Simulation summary

According to r2SCAN meta-GGA, an O atom (bonded to 4 In; 3.00 Å from the defect) at an O vacancy (charge +2; the missing O was bonded to 4 In; nearest metals In at 2.3 Å, In at 2.7 Å, In at 2.7 Å, In at 2.8 Å and In at 3.4 Å) in amorphous In-Zn mixed oxide with a molar In-to-Zn ratio of 5:1 (remark: not checked against measurements; a learned potential made the glass; without the cell's charged background, about 0.2 eV higher per unit of positive charge; with the core hole its sign may differ) has an O 1s binding energy shift without final-state effects, relative to the O average in the defect-free film of 0.53 eV and a defect-induced initial-state shift in the O 1s binding energy of the same atom of 0.32 eV.
At the RPBE//rev-vdW-DF2 level, SiH3 adsorbed on Ru/Si-terminated CsCl-type RuSi(110) precovered with 8.2 CH3 per nm² (simulation cell of 0.97 nm² in the surface plane) (remark: the same calculation in rev-vdW-DF2 missed its lab check on clean surfaces; the surface itself rearranges; the layer rearranges into a higher form than its reference, and a lower one may exist) shows a formation energy (reference species: SiH4(g), H2(g)) of 0.50 eV and a change in adsorption energy relative to the clean surface (positive = weaker binding) of 1.31 eV.
According to r2SCAN on r2SCAN+rVV10 geometries, the reaction Si-CH3 + CH3OH → Si-OCH3 + CH4 of one molecule with one Si-CH3 bond in Si22C22O33H66 model of organosilicate glass (SiCOH) with a methyl-to-silicon ratio of 1 (averaged over 3 representative bonds) (remark: barely checked against measurements; the glass is a bond-switching model; probably about 0.2 eV too low, to judge by coupled cluster on molecules) has a relative TS energy ΔE_TS (w.r.t. the gas-phase reactant and guest-free glass) of 2.21 eV and an E_TS − E(lowest state of the molecule beside the bond) of 2.08 eV.
According to HSE06 on r2SCAN geometries, GeTe (R3m) (polar rhombohedral structure, in biaxial tension in (0001), equal strains in the plane, free along its normal) (remark: not checked against measurements; a rough estimate, from a coarse k-mesh; in r2SCAN an instability sets in before the peak) has an estimated ideal biaxial strength σ_max at ε_peak(r2SCAN) of 7.77 GPa.
According to LAK ΔSCF on r2SCAN geometries, an O atom (neighbours Zn at 1.91 Å (which has 4 O), Zn at 1.91 Å (4 O), Zn at 1.95 Å (4 O)) in amorphous Ga-Zn mixed oxide with a molar Ga-to-Zn ratio of 1:2 (melt-quench model no. 4, without defects) (remark: not checked against measurements; a learned potential made the glass) has an O 1s BE shift vs. mean O BE of the defect-free film of -0.83 eV.
At the r2SCAN meta-GGA level, tetragonal SiO2 (P4_12_12) (tetragonal α-cristobalite, [100] shear on (011) planes, relaxed in all other stresses) shows a G (small strain) of 36 GPa.
According to r2SCAN molecular dynamics, one impact of a neutral 25 eV O atom on adsorbate-free Ru(0001) (perpendicular incidence, nominal impact point 0.1 Å from the topmost Ru, incidence axis 0.10 Å from Ru in the top layer and 1.48 Å from Ru 2.0 Å below that layer, T_s = 0 K) (remark: the pseudopotentials make the closest collision's repulsion too high; one trajectory, not a mean) has a kinetic energy of the atoms remaining in or on the target in the last MD frame (128 fs) of 4.69 eV, a net potential energy gained by the end of the 128 fs simulation of 6.06 eV and an energy extracted by the damping forces emulating the rest of the solid over the whole 128 fs run of 0.28 eV.
According to r2SCAN+rVV10, the reaction WCl4* → WCl3* + Cl* (further dissociation; following WCl5 → WCl4* + Cl*; the grafted W is bonded to three Pt of the surface) on bare Pt(111) (1.07 nm² cell) (remark: not checked against measurements; its electronic state is in doubt) has a barrier height of 0.14 eV and a reverse activation barrier E_a(rev) of 0.21 eV.
According to PBEsol ΔSCF on r2SCAN+rVV10 geometries, an N atom (in C8H25N4Sn; bonded to 2 C and Sn; one of 2 alike) of reacted Sn(NMe2)4 (turned into C8H25N4Sn (with H from the slab, on Hf and N)) on aminated monoclinic HfO2(001), with 3.8 bridging NH2 and 3.8 bridging OH per nm² (coverage 0.95 per nm²) (remark: its lab check passed, but had no case like this; the surface is metastable, as it has a lower form; other products may be lower) has a N 1s binding energy (referenced to the vacuum level of the adsorbate-free surface, calibrated to one measured line) of 402.19 eV.
At the transition-state theory with Eckart tunneling on ωB97M-V//ωB97X-D3(BJ) level, the gas-phase proton-transfer reaction Ti(OH)2I2 + H2O → Ti(OH)3I + HI (remark: this method missed its lab check on rates) shows a common logarithm of the high-pressure limiting rate coefficient in cm³ molecule⁻¹ s⁻¹ at 100 °C of -16.2, a common logarithm of the high-pressure limiting rate coefficient in cm³ molecule⁻¹ s⁻¹ at 200 °C of -15.6, a common logarithm of the high-pressure limiting rate coefficient in cm³ molecule⁻¹ s⁻¹ at 300 °C of -15.3 and a common logarithm of the high-pressure limiting rate coefficient in cm³ molecule⁻¹ s⁻¹ at 400 °C of -15.0.
At the r2SCAN meta-GGA level, H interstitial in amorphous In-Si-O (In:Si = 14:1) (mean over sites, E_F = E_CBM, vs. ½H2) (remark: a learned potential made the glass; not checked against measurements; some of its traps are shallow in r2SCAN, and may ionise in a larger cell) shows a formation energy at charge -1 of 1.37 eV.
At the r2SCAN ΔSCF on r2SCAN+rVV10 geometries level, a surface Zr atom (bonded to 6 O, and to C of the adsorbate; 1.4 Å below the adsorbate-free surface's top heavy atom) beside intact adsorbed GaMe3 on pristine (-111) facet of m-ZrO2 (surface concentration Γ = 0.75 nm⁻²) (remark: its lab check passed, but had no case like this; its calibration, in a metal, may not carry over; less sure for a transition metal in a compound) shows a Zr 3d5/2 binding energy (referenced to the vacuum level of the adsorbate-free surface, calibrated to one measured line) of 186.92 eV.
At the r2SCAN meta-GGA level, N migration by the interstitial mechanism in cubic Sc2O3 (Ia-3) (path: the lowest for long-range travel, charge +3) (remark: a rival form or path lies close; not checked against measurements) shows a migration volume ΔV_m = ∂E_m/∂P of -2.9 Å³, a strain derivative of the migration barrier for biaxial strain in the (001) plane (tensile positive), minimum over orientations of 20 meV/%, a maximum ∂E_m/∂ε_biax over orientations, (001) plane, tensile strain positive of 47 meV/%, a min. dE_m/dε over orientations (uniaxial stress ∥ [110], tensile ε > 0) of -31 meV/% and a (∂E_m/∂ε)_max over orientations, uniaxial stress along [110], tension positive of 62 meV/%.
According to r2SCAN+rVV10, an orthorhombic (Pca2_1) Hf0.5Zr0.5O2(001) ferroelectric capacitor with O-terminated IrO2(100) electrodes at zero bias (8 cation planes thick, ordered alloy, rutile IrO2 strained to fit the film, abrupt single-domain model, polarization counted from cubic fluorite, with 1/2 O added and 1/2 H added for each outermost cation at its top interface) (remark: not checked against measurements; sensitive to spin) has a ferroelectric modulation of the two-interface mean electron barrier (P↑ minus P↓) of 0.95 eV.
According to HSE06-D3(BJ)//r2SCAN+rVV10, the reaction MgCl2(CH3CN)* + 2 H* (on O) → Mg vacancy holding 2 H + MgCl2(CH3CN)(g) at a top Mg atom (originally bonded to 5 O) on bare MgO(100) (1.41 nm² cell) (remark: not checked against measurements; a state may be metastable) has an energy change on desorption of the etch product of 3.08 eV.
According to r2SCAN meta-GGA, an added N atom (bonded to 3 Ti at 2.01 to 2.34 Å, 2 Al at 2.07 to 2.09 Å and 1 Hf at 2.34 Å; 0.3 Å outside the electrode's outer plane) at interstitial N (0.3 Å outside the electrode's outer plane) in a stack of metal-insulator-metal stack (amorphous HfO2, Ti3AlC(001) electrodes) (remark: one small model of the interface; the stack's own moments are left out) has a topological (Bader) charge of N in the ground state of -2.14 e.
According to rev-vdW-DF2, SiCl2N(CH3)2 adsorbed on Mo/Si-terminated tetragonal MoSi2(110) (remark: some starts fell apart, so it may be short-lived) has a d(N_ads–Si_surf), shortest of 2.04 Å, a d(Si_ads–Mo_surf), shortest of 2.48 Å, a d_min(Si_ads-Si_surf) of 2.84 Å, a d(C–N) in the adsorbate of 1.48 Å, a d(N–Si) in the adsorbate of 1.92 Å and a longest Si-Cl bond length in the adsorbate of 2.14 Å.
At the PBEsol on r2SCAN geometries level, Re substituting for Au (Re_Au) in cubic Al2Au (Fm-3m) (element-rich limits at μ_i = μ_i(pure element) or where a vacancy formation energy reaches zero, other compounds neglected) (remark: not checked against measurements) shows a Re impurity formation energy in the Au-rich limit, referenced to bulk Re of 2.23 eV and a Re impurity formation energy in the Al-rich limit, referenced to bulk Re of 0.87 eV.
According to r2SCAN+rVV10 with HSE06 band edges, Re substituting for Ge (Re_Ge) in triclinic ordered GeSe0.75S0.25 (P-1) (chemically ordered alloy, 2i lattice site, coordination shell of 1 S and 2 Se with mean radius 2.53 Å) (remark: such peaks were too low in GaN) has an E_em (radiative e⁻ capture, initial charge 0) of 0.72 eV.
According to optB88-vdW//rev-vdW-DF2, PF3-precovered (2.9 nm⁻²) Al/Ir-terminated IrAl(110) with AlH3(N(CH3)3) adsorbed (simulation cell of 1.02 nm² in the surface plane) (remark: the same calculation in rev-vdW-DF2 missed its lab check on clean surfaces; a bond is so stretched that an adsorbate may be little more than its pieces; it may split as it lands) has an adsorption energy ΔE_ads (exothermic negative) of -3.20 eV and a change in adsorption energy relative to the clean surface (positive = weaker binding) of 0.29 eV.
According to ωB97M-V//ωB97X-D3(BJ), the product complex of the gas-phase ligand exchange AlF3 + Al(N(CH3)2)3 → Al(N(CH3)2)F2 + Al(N(CH3)2)2F (singlet) (remark: not checked against measurements) has an enthalpy relative to the separated reactants at 298 K of -298.6 kJ/mol.
According to r2SCAN+rVV10//rev-vdW-DF2, the reaction Ru(EtCp)2* → Ru(cyclo[C(CH2CH2)CHCHCHCH])(EtCp)* + H* on Al/Ru-terminated RuAl(110) (remark: the same calculation in rev-vdW-DF2 missed its lab check; the slab's lower magnetic state isn't used) has an activation barrier relative to the adsorbed reactant of 0.69 eV and a transition-state energy relative to the gas-phase reactant of -0.82 eV.
At the HSE06 hybrid DFT level, the Si-Si pair (Si_Al–Si_Al) in θ-Al2O3 (C2/m) (charge +1, spin 1/2, on the Al site with 4 O at a mean 1.77 Å and the Al site with 4 O at a mean 1.77 Å, about Cs symmetry, nucleus: Si with 4 O at 1.67 to 1.73 Å, part of the defect and with the most spin, mean of 2 alike) (remark: this charge is never the stable one; the isotropic part lacks core polarization) shows an isotropic HFCC of ²⁹Si of -303 MHz and an anisotropic part b of the silicon-29 hyperfine interaction (where A∥ = a + 2b) of -25.9 MHz.
According to HSE06 hybrid DFT, one added water molecule (whole or as two hydroxyls) in amorphous In-Ga-Zn oxide (In:Ga:Zn = 1:4:1) (Fermi level at the conduction band minimum, against water vapour) (remark: a learned potential made the glass; not checked against measurements, and a related check on crystals missed; without dispersion) has a standard deviation over sites beside voids of the formation energy, charge 0, as two hydroxyls of 0.36 eV and a formation-energy standard deviation over sites beside voids, charge 0, non-dissociated molecule of 0.23 eV.
According to HSE06 on r2SCAN geometries, an H on metal at interstitial H (charge -1) in non-crystalline InGaZnO4 formed by cooling at 3 kelvin per picosecond (remark: such values missed their lab check, which had only other elements; a learned potential made the glass; most sites include a lasting rearrangement of the glass; most sites probably have a lower form) has an arithmetic mean of the ²H C_Q magnitudes at 31 sites of 0.055 MHz, a minimum magnitude of the ²H quadrupolar coupling constant C_Q over 31 sites of 0.029 MHz, a maximum magnitude of the ²H quadrupolar coupling constant C_Q over 31 sites of 0.091 MHz, a 1σ dispersion in the magnitude of C_Q (e²qQ/h) for ²H over 31 sites of 0.017 MHz, a mean absolute value of C_Q(H-2) over the 7 sites bonded to 1 Ga plus 1 Zn of 0.069 MHz and a mean ²H abs(C_Q), 3 sites bonded to 1 In of 0.056 MHz.
At the self-consistent HSE06 on r2SCAN+rVV10 geometries level, a short-circuited metal-ferroelectric-metal stack of orthorhombic Pca2_1 Hf0.5Zr0.5O2(001) with SrO-terminated SrVO3(001) on both sides (8 cation planes thick, ordered alloy, cubic perovskite SrVO3 strained to fit the film, abrupt single-domain model, polarization counted from cubic fluorite) (remark: not checked against measurements; the electrode is strained by up to 6.8%; sensitive to spin; a hybrid is unreliable in the metal) shows an out-of-plane electric field E_film (negative if opposed to the polarization P) of 5.3 MV/cm.
At the RPBE on r2SCAN geometries level, Pt on W's site in amorphous Ta40W35Si25 (mean over sites) (remark: not checked against measurements; a learned potential made the glass; only 2 sites gave a value) shows a formation energy of the substitutional atom, bulk Pt and W references of -1.12 eV.
At the DFT (PBEsol) level, the band of the C-H stretch of CH bonded to two C and two Mo (the lower in wavenumber of 2 such; one mode per cell) at the reacting site after the step aniline → NHPh* + H* (aniline dissociates at a bond to H) on bare molybdenum (110) substrate (lateral cell size 1.1 nm²) (remark: the product may have lower forms) shows an average interatomic distance in the bonds that stretch of 1.125 Å.
At the DFT (PBEsol) level, the band of the Si-H stretch of SiH bonded to three Si (2 modes per cell) at the reacting site after the step SiH2Cl2(g) → SiH2Cl* + Cl* (at two bonded surface atoms (bare Si and bare Ge)) on Si(110) covered with hydrogen except at the reacting site (lateral cell size 1.3 nm²) (remark: not checked against measurements; the product may have lower forms) shows a surface-normal component of the infrared intensity per cell of 7.6 km/mol.
According to harmonic transition-state theory on RPBE//rev-vdW-DF2, the reaction NiCp(NO)* → Ni(cyclo[CCHCHCHCH])(NO)* + H* on Ni/Si-terminated NiSi(111) precovered with 2.6 Si per nm² (simulation cell of 1.16 nm² in the surface plane) (remark: an adsorbed state may be short-lived; may be too fast, as any rise to the separated fragments isn't counted) has a log₁₀ of the forward rate constant k_f (s⁻¹) at 200 °C of 0.5, a log₁₀ of the forward rate constant k_f (s⁻¹) at 300 °C of 2.6 and a log₁₀ of the forward rate constant k_f (s⁻¹) at 400 °C of 4.1.
At the RPBE on rescaled r2SCAN geometries level, a Br interstitial (Br_i) in trigonal Al3Ni2 (P-3m1) (preferred site, Br chemical potential from Br2(g)) (remark: not checked against measurements; the lowest interstitial has a host atom off its site, which may take a high barrier to reach) shows a heat of solution without zero-point correction of 3.27 eV and a solution energy including r2SCAN zero-point energy of 3.29 eV.
At the r2SCAN ΔSCF on r2SCAN+rVV10 geometries level, an O atom (in Cl2MoO2; bonded to Mo, and to Ge of the surface) of reacted MoO2Cl2 (inserted into a surface Ge-Ge bond) on H–Ge(100)(2×1) with one Ge–H bond per dimer atom (surface concentration Γ = 0.78 nm⁻²) (remark: not checked against measurements; other products may be lower; less sure, as electrons probably drifted into a level that the hole pulls down) shows an O 1s XPS chemical shift referenced to the O atom bonded to Mo in the free MoO2Cl2 molecule of -2.66 eV and a final-state relaxation contribution to the O 1s chemical shift from oxygen bonded to molybdenum in the free MoO2Cl2 molecule of -2.13 eV.